First-principles data

Crystal	Space group	System	Functional	Remark	Result
amorphous Ga-Zn oxide (Ga:Zn = 5:1)	-	Ga atom (bonded to 4 O; 2.39 Å from the defect) at interstitial H (charge -1; as H on metal; nearest metals Ga at 1.5 Å, Ga at 2.4 Å, Ga at 2.6 Å, Ga at 3.0 Å and Ga at 3.1 Å)	LAK on r²SCAN geometries	such values missed their lab check; a learned potential made the glass; usually not the lowest form at this charge	quadrupole interaction constant C_Q of the ⁷¹Ga nucleus -10.0 MHz
cubic Y$_{2}$O$_{3}$	-	calcium-on-yttrium substitution, charge -1, on the Y site with 6 O at 2.28 Å, atom: O with 3 Y at 2.21 to 2.30 Å and 1 Ca at 2.37 Å, 2.4 Å from the defect	r²SCAN	-	ground-state partial charge on oxygen from Bader analysis -1.46 e; shift in the QTAIM atomic charge of O from its value in the defect-free crystal 0.01 e
monoclinic ZrO$_{2}$	-	yttrium-on-zirconium substitution paired with an yttrium-on-zirconium substitution, charge -1, spin 1/2, about C1 symmetry, nucleus: Zr with 7 O at 2.06 to 2.24 Å, 2.12 Å from the atom with the most spin	PBEsol on HSE06 geometries	this charge is never the stable one	⁹¹Zr quadrupole coupling constant C$_{Q}$ -16.8 MHz; Voronoi atomic spin population ρ -0.014 electrons
a-In–Ga–Zn–O with cation ratio In:Ga:Zn = 1:4:1	-	O atom (neighbours Ga at 1.79 Å (which has 4 O), Ga at 1.84 Å (4 O), Ga at 1.93 Å (5 O); 2.23 Å from the defect) at an O vacancy (charge +2; the missing O was bonded to 3 Ga; nearest metals Ga at 2.4 Å, Ga at 2.7 Å, Ga at 2.9 Å, Ga at 3.3 Å and Ga at 3.5 Å)	HSE06 on r²SCAN geometries	such values missed their lab check; a learned potential made the glass	NQCC C_Q for ¹⁷O 5.79 MHz; EFG asymmetry parameter η 0.36
polar orthorhombic (Pca21) HfO2 with Gd on 6.25% of the cation sites and compensating vacancies on 1.56% of the O sites	-	(001) film at 0% biaxial strain, one quasi-random Hf30Gd2O63 cell, uniform polarization reversal through the tetragonal structure	PBEsol	the same calculation in r2SCAN+rVV10 missed its lab check; real films switch at far lower fields	intrinsic coercive field from the maximum slope of the switching path, forward 14.1 MV/cm; intrinsic E$_{c}$ from the steepest slope of the path (backward) 11.7 MV/cm
gaseous IMe	-	name: 1,3-dimethylimidazol-2-ylidene	G0W0@ωB97X-D3(BJ)//ωB97X-D3(BJ)	-	binding energy of occupied level 1, counted from the highest, with levels of like energy grouped 8.5 eV; binding energy of occupied level 2, counted from the highest, with levels of like energy grouped 8.7 eV; binding energy of occupied level 3, counted from the highest, with levels of like energy grouped 9.9 eV; binding energy of occupied level 4, counted from the highest, with levels of like energy grouped 13.3 eV; binding energy of occupied level 5, counted from the highest, with levels of like energy grouped 13.5 eV; binding energy of occupied level 6, counted from the highest, with levels of like energy grouped 13.8 eV
C substituting for O, with H added, near the a-HfO$_{2}$/a-In$_{3}$GaZn$_{2}$O$_{8}$ interface	-	at a depth of 2.5 Å in amorphous In$_{3}$GaZn$_{2}$O$_{8}$ from interface 1	HSE06	one site in one model; one charge is only metastable; the glass itself may hold the carrier; the passivant doesn't stay bonded at the defect; includes a wider rearrangement of the stack; its depth differs with its charge; this method missed its lab check	(+5/+4) charge transition level above the a-In$_{3}$GaZn$_{2}$O$_{8}$ VBM 2.81 eV; (+5/+3) charge transition level above the a-In$_{3}$GaZn$_{2}$O$_{8}$ VBM 2.33 eV; (+3/-1) charge transition level above the a-In$_{3}$GaZn$_{2}$O$_{8}$ VBM 2.66 eV
β-Ga2O3	C2/m	Li on Ga's site next to interstitial H, on the Ga site with 4 O neighbours at a mean 1.84 Å, net spin 2 μB at charge +1 and 1 μB at charge 0	r²SCAN	from an extrapolated curve; such values missed their lab check	energy released on relaxing charge state +1 from the equilibrium geometry of charge state 0 to its own 0.76 eV; Huang–Rhys factor in charge state +1, starting from the geometry of charge state 0 17
bare, unpassivated NiSi(010) (space group No. 62, Pnma setting, b shortest)	-	Ti atom (in I2Ti; bonded to 2 I, and to 3 Si and 3 Ni of the surface) of reacted TiI4 (split into I2Ti (on Ni and Si), I (on Si) and I (on Ni)), 0.89 nm⁻² coverage	PBEsol ΔSCF on r²SCAN+rVV10 geometries	its lab check passed, but had no case like this; the thin slab distorts; the surface is metastable, as it has a lower form; its calibration, in a metal, may not carry over; other products may be lower; less sure for a transition metal in a compound	Ti 2p3/2 binding energy (referenced to the Fermi level, calibrated to one measured line) 454.15 eV
reaction IrCp(CO)2* → IrCp(CO)* + CO* on Ir(111) precovered with 5.0 O per nm²	-	supercell area of 1.61 nm²	r²SCAN+rVV10//rev-vdW-DF2	the same calculation in rev-vdW-DF2 missed its lab check on clean surfaces' barriers; it binds differently on the clean surface	transition-state destabilisation relative to the clean surface, both energies referenced to the gas (positive = less stable) 0.86 eV
Al3 Ni2	P$\bar{3}$m1, No. 164	vacancy-mediated migration of silicon, on the Ni sublattice, in a pair with one Ni vacancy	RPBE on r²SCAN geometries	not checked against measurements	solute–vacancy binding enthalpy at 0 K (positive when the pair is bound) 0.21 eV
monoclinic HfO2	P21/c	In on Hf's site next to Zr on Hf's site, charge 0, spin 1/2, about C1 symmetry, nucleus: O with 2 Hf at 2.03 to 2.08 Å and 1 In at 2.09 Å, 2.72 Å from the atom with the most spin	r²SCAN on HSE06 geometries	-	¹⁷O nuclear quadrupole coupling e²Qq/h -2.38 MHz; Voronoi atomic spin population ρ 0.033 electrons
an N vacancy near the interface of Al2SiO5 on GaN(0001)	-	1.5 Å into the GaN from interface 1, the Ga face, (0001), of GaN against Al2SiO5, at a site bonded to 4 Ga	TASK	one site in one model; the defect moves or rebonds away from this site; includes a wider rearrangement of the stack; not converged with the cell's size; the same calculation in HSE06 missed its lab check	effective U for charge state +2 -0.13 eV; effective U for charge state +1 0.82 eV
glassy In$_{2}$O$_{3}$	-	O atom (neighbours In at 2.15 Å (which has 5 O), In at 2.16 Å (6 O), In at 2.18 Å (6 O), In at 2.42 Å (5 O); 2.75 Å from the defect) at an O vacancy (charge 0; the missing O was bonded to 4 In; nearest metals In at 1.8 Å, In at 1.9 Å, In at 2.2 Å, In at 2.9 Å and In at 3.5 Å)	r²SCAN ΔSCF	not checked against measurements; a learned potential made the glass; it may ionize in a larger cell	O 1s binding energy relative to the average for oxygen in the defect-free film -0.02 eV
a-InZnO (In:Zn = 1:2)	-	O atom (bonded to 2 In and 2 Zn; 2.88 Å from the defect) at an O vacancy (charge +2; the missing O was bonded to 1 In and 3 Zn; nearest metals Zn at 2.1 Å, Zn at 2.3 Å, In at 2.6 Å, Zn at 2.9 Å and Zn at 2.9 Å)	HSE06 on r²SCAN geometries	such values missed their lab check; a learned potential made the glass; the sign means little, as η is near 1	NQCC C_Q for ¹⁷O 2.00 MHz
GeS$_{2}$ with an amorphous structure	-	reaction Ge-S + HCl → Ge-Cl + H-S of one molecule with one Ge-S bond, local geometry of one site selected for a low transition state: Ge–S 2.15 Å, Ge–S–Ge 105°, 3 S nearest neighbours at the attacked Ge, 2 Ge at the leaving S	rev-vdW-DF2 on r²SCAN+rVV10 geometries	the same calculation in r2SCAN+rVV10 missed its lab check on reaction energies; a learned potential made the glass; other bonds change too; the molecule splits at another bond first; includes a settling of the glass itself	E(product) − E(empty glass) − E(free molecule) -1.08 eV
a shorted capacitor of wurtzite ZnO (0001) between WSi2(110) electrodes	-	8 cation planes thick, tetragonal WSi2 strained to fit the film, abrupt single-domain model	PBEsol with a finer k-mesh on r²SCAN+rVV10 geometries	the same calculation in HSE06 missed its lab check; the electrode is strained by up to 5.8%; carriers spilled into the film in r2SCAN+rVV10, so barriers and fields reflect a pinned band edge, not the interface	n-type Schottky barrier with polarisation pointing away from the interface -0.85 eV; electron Schottky barrier height with polarization pointing toward the interface 0.06 eV; Φ$_{p}$ (P pointing away from the interface) 1.56 eV; p-type Schottky barrier with polarisation pointing towards the interface 0.64 eV
HfZrO4	Pc	Ga on Hf's site next to Sr on Hf's site, polar orthorhombic phase, Hf and Zr in alternate (001) planes, charge -3	r²SCAN	-	average Bader charge of 2 O atoms 4.1 Å from the defect center -1.35 e; Bader effective charge of an individual Zr atom at a distance of 4.8 Å from the defect center 2.66 e
metal-ferroelectric-metal stack of (111)-oriented Pca2_1 Hf$_{0.5}$Zr$_{0.5}$O$_{2}$ and Ir(111) electrodes at zero bias	-	10-cation-plane slab with ordered cations, fcc Ir epitaxially strained to the slab, atomically abrupt contacts, no domain walls, zero of polarization at cubic fluorite	HSE06 band edges on the r²SCAN+rVV10 line-up	this method missed its lab check	n-type Schottky barrier with polarisation pointing away from the interface 2.58 eV; electron Schottky barrier height with polarization pointing toward the interface 2.73 eV; Φ$_{p}$ (P pointing away from the interface) 3.16 eV; p-type Schottky barrier with polarisation pointing towards the interface 3.01 eV
alpha-quartz SiO2	P3221	Al on Si's site next to As on Si's site, net spin 0 μB at charge 0 and 1 μB at charge -1	r²SCAN	one charge is never the lowest (negative U); the carrier changes its orbital on the way; from an extrapolated curve; such barriers missed their lab check, and real ones can be far lower	classical barrier for electron capture at charge state 0 (configuration-coordinate diagram) 0.08 eV; Marcus activation energy for electron capture by the defect in charge state 0 0.05 eV; E$_{b}$ (Marcus), hole capture, q = -1 0.29 eV
otherwise bare AlN(10$\bar{1}$0)	-	reaction Ga(CH3)2* + H* → GaCH3* + CH4(g) (elimination from an adsorbed fragment; the group's CH3 leaves with the other site's H) at two bonded surface atoms (Al-H and N-Ga(CH3)2), 1.23 nm² supercell	RPBE//r²SCAN+rVV10	not checked against measurements; the surface rearranged as it relaxed	reaction energy with products at infinite separation 0.38 eV; ΔE$_{r}$ to the adsorbed product state, prior to desorption 0.48 eV; desorption energy of the gaseous product -0.10 eV
SiGe (F-43m) with Cd on 6.25% of the Ge sites (1.5×10²¹ cm⁻³)	-	ordered alloy, periodic array of neutral dopants, at the undoped r2SCAN lattice, no spin-orbit coupling	HSE06 on r²SCAN geometries	not checked against measurements	Fermi level position below the VBM in a rigid-band model of the undoped host with the same number of holes 0.672 eV; rigid-band density of states at the Fermi level of the undoped host at the same hole concentration 7.6e+21 per eV per cm³
vapor-phase ligand metathesis of Nb(CH$_{3}$O)$_{5}$ with Zn(C$_{2}$H$_{5}$)$_{2}$ giving Nb(C$_{2}$H$_{5}$)(CH$_{3}$O)$_{4}$ and Zn(C$_{2}$H$_{5}$)(CH$_{3}$O)	-	-	ωB97X-D3(BJ)	-	Nb–C internuclear separation for the new bond in the first-listed product 2.18 angstrom; first-product Mayer bond order for the newly created Nb–C bond 1.01; Nb Hirshfeld charge (first product) 0.93 e; length of the new zinc–oxygen bond in the second reaction product 1.78 angstrom; Zn–O Mayer bond order in the second product (new bond) 0.90; charge on the zinc centre in the second product by Hirshfeld partitioning 0.55 e
lone gallium atom on a free-standing one-layer 1H-WSe$_{2}$ membrane with a small pore of two neighbouring missing Se columns	-	-	rev-vdW-DF2 on r²SCAN+rVV10 geometries	not checked against measurements; leaving the opening costs more	permeation barrier across the sheet, referenced to the landing site 0.98 eV; penetration barrier through the sheet from the most stable site 0.80 eV
gaseous Ru(CO)3(NCMe)	-	name: (acetonitrile)tricarbonylruthenium	G0W0@ωB97X-D3(BJ)//ωB97X-D3(BJ)	not checked against measurements	binding energy of occupied level 7, counted from the highest, with levels of like energy grouped 13.9 eV; binding energy of occupied level 8, counted from the highest, with levels of like energy grouped 14.0 eV; binding energy of occupied level 9, counted from the highest, with levels of like energy grouped 14.8 eV; binding energy of occupied level 10, counted from the highest, with levels of like energy grouped 15.1 eV; binding energy of occupied level 11, counted from the highest, with levels of like energy grouped 16.4 eV; binding energy of occupied level 12, counted from the highest, with levels of like energy grouped 17.1 eV
hydrogenated amorphous silicon carbonitride (SiCN:H) with 21% H (modelled as Si46N32C26H28)	-	reaction Si-H + HBr → Si-Br + H2 of one molecule with one Si-H bond, at one 1.49 Å bond picked for a low product, with the attacked Si bonded to 1 H, 2 N and 1 C, and the leaving H to 1 Si	rev-vdW-DF2 on r²SCAN+rVV10 geometries	the same calculation in r2SCAN+rVV10 missed its lab check on reaction energies; the glass is a bond-switching model; this glass's gap and easiest reactions may be those of defects	ΔE$_{r}$ (free gas + empty glass → reacted glass + free gaseous byproduct, < 0 if favorable) -1.14 eV
first transition state in the aqueous cleavage of the Ge-O bond of Ge(OH)3-OH by water	-	3 further explicit waters, in pure water, associative path; at this point: Ge-O forms	B3LYP-D4/C-PCM	-	Ge(central)–O(leaving) bond length 1.798 angstrom; unsigned wavenumber of the imaginary mode 45 cm^-1; d(Ge–O) of the forming bond 2.474 angstrom; ∠(incoming group···central atom–leaving group) 79 °
gas-phase abstraction MoH2(EtCp)2 + CH3 → MoH(EtCp)2 + CH4	-	-	r²SCAN-D4//ωB97X-D3(BJ)	the same calculation in ωB97M-V missed its lab check on transition metals' reaction enthalpies	298 K reaction enthalpy -140.5 kJ/mol
4H-SiC	-	scandium-on-silicon substitution paired with a scandium-on-silicon substitution, both on k sites of Si, spin moment 0 μB in charge state 0 and 1 μB in charge state -1, metastable in charge state -1	HSE06	the spin is unsure; may be a broken-symmetry spin state; such energies were too low in their lab check	E$_{em}$^vert (e⁻ capture, initial q = 0) 2.19 eV; vertical photoionization energy for electron emission from charge state -1 2.97 eV; E$_{em}$^vert (h⁺ capture, initial q = -1) 0.17 eV; E$_{opt}$ (vertical), hole photoionization to the valence band from charge 0 0.95 eV
Mo diffusion along the Ir(111)/O-terminated α-quartz SiO$_{2}$(0001) coincidence interface	-	13:4 supercell match, relative rotation 13.9°, with the strain (-0.4% and -0.4%) applied to SiO$_{2}$	PBEsol	the same calculation in r2SCAN missed its lab check; an idealized interface; metastable, as the host can rebuild around the defect	energy barrier for Mo interstitial or interstitialcy migration along [$\bar{1}$01] 1.54 eV; energy barrier for Mo interstitial or interstitialcy migration along [1$\bar{2}$1] 1.54 eV
Al4Sb3As	P-43m	B on As's site, an ordered alloy	DD-RSH-CAM	-	highest stable defect charge state 0.00 e; q$_{min}$ (lowest stable charge state) -2 e
CH3F adsorbed on Rh(100)	-	-	optB88-vdW//rev-vdW-DF2	the same calculation in rev-vdW-DF2 missed its lab check	adsorbate binding energy (negative = attractive) -0.30 eV; E$_{form}$ (ref. CH$_{4}$(g), HF(g), H$_{2}$(g)) 0.77 eV